Computed values

DFT (r2SCAN) gives an O atom (bonded to 1 In and 2 Ga; 3.11 Å from the defect) at an O vacancy holding two H (charge +2; as one H on metal and a hydroxyl; the missing O was bonded to 1 In and 2 Ga; nearest metals Ga at 1.8 Å, In at 2.1 Å, Ga at 2.2 Å, In at 3.3 Å and Ga at 3.6 Å) in amorphous In-Ga-O with In:Ga = 1:2 (remark: such values missed their lab check; a learned potential made the glass; the structure isn't a minimum in HSE06) a C_Q (e²qQ/h) of ¹⁷O of 6.07 MHz and an electric field gradient asymmetry parameter of 0.10.
LAK on r2SCAN geometries predicts that an O atom (bonded to 1 In, 1 Ga and 2 Zn at 1.91 to 2.17 Å) in low-density amorphous InGaZnO4 (4.75 g/cm³) (defect-free, quenched sample 4) (remark: such values missed their lab check; a learned potential made the glass) has a C_Q (e²qQ/h) of ¹⁷O of 3.18 MHz.
HSE06 on r2SCAN geometries gives an O atom (bonded to 1 In, 1 Ga and 1 Zn; 2.63 Å from the defect) at an O vacancy holding two H (charge +2; as one H on metal and a hydroxyl; the missing O was bonded to 1 In, 1 Ga and 2 Zn; nearest metals Ga at 1.7 Å, Zn at 2.1 Å, Zn at 2.3 Å, In at 2.8 Å and Ga at 3.5 Å) in amorphous indium gallium zinc oxide with an atomic ratio of In:Ga:Zn = 1:3:2 (remark: such values missed their lab check; a learned potential made the glass) a C_Q (e²qQ/h) of ¹⁷O of 5.40 MHz.
LAK on r2SCAN geometries gives an O atom (bonded to 1 In and 3 Zn; 2.49 Å from the defect) at interstitial H (charge -1; as H on metal; nearest metals Zn at 1.6 Å, Zn at 1.8 Å, In at 2.2 Å, Zn at 2.6 Å and Zn at 3.4 Å) in amorphous In-Zn-O with In:Zn = 1:3 (remark: such values missed their lab check; a learned potential made the glass; usually not the lowest form at this charge; includes a lasting rearrangement of the glass) a C_Q (e²qQ/h) of ¹⁷O of 2.57 MHz.
HSE06 on r2SCAN geometries gives an O atom (bonded to 2 In and 1 Ga at 1.84 to 2.14 Å) (the lower in coupling of 2 such) in amorphous In-Ga-O with In:Ga = 1:1 (defect-free, quenched sample 2) (remark: such values missed their lab check; a learned potential made the glass; the sign means little, as η is near 1) a C_Q (e²qQ/h) of ¹⁷O of -4.74 MHz.
LAK on r2SCAN geometries gives an O atom (bonded to 4 In at 2.11 to 2.30 Å) in amorphous indium gallium zinc oxide with an atomic ratio of In:Ga:Zn = 3:1:2 (defect-free, quenched sample 5) (remark: such values missed their lab check; a learned potential made the glass) a C_Q (e²qQ/h) of ¹⁷O of -2.82 MHz.
HSE06 on r2SCAN geometries predicts that an O atom (bonded to 1 In and 3 Zn at 1.96 to 2.10 Å) in amorphous indium gallium zinc oxide with an atomic ratio of In:Ga:Zn = 5:1:6 (defect-free, quenched sample 1) (remark: such values missed their lab check; a learned potential made the glass) has a C_Q (e²qQ/h) of ¹⁷O of 4.26 MHz.
LAK on r2SCAN geometries predicts that an O atom (of a hydroxyl; neighbours Ga at 1.89 Å (which has 4 O), Ga at 2.19 Å (5 O); H at 0.999 Å; 1.0 Å from the defect) at an O vacancy holding two H (charge +2; as one H on metal and a hydroxyl; the missing O was bonded to 1 In, 2 Ga and 1 Zn; nearest metals Ga at 1.7 Å, Ga at 2.2 Å, In at 2.4 Å, Zn at 2.5 Å and Zn at 3.6 Å) in amorphous indium gallium zinc oxide with an atomic ratio of In:Ga:Zn = 1:2:1 (remark: such values missed their lab check; a learned potential made the glass) has a C_Q (e²qQ/h) of ¹⁷O of 5.32 MHz and an electric field gradient asymmetry parameter of 0.58.